Sb substituting for Si at the coincidence interface of B20 CoSi(001) with Ti-terminated TiN(111), one solute atom per 1.15 nm², matched at 6:15 surface cells, rotated by 0°, TiN strained by 1.5% and -2.4% / r²SCAN (remark: not checked against measurements; an idealized interface, with no sites tried inside the TiN; the host has moments that may be an artifact; the interface was relaxed in a higher electronic state; the conductor would break within itself first) / free-surface segregation energy from a substitutional site in bulk CoSi (negative if bound) (solute on the TiN fracture surface): -2.66 eV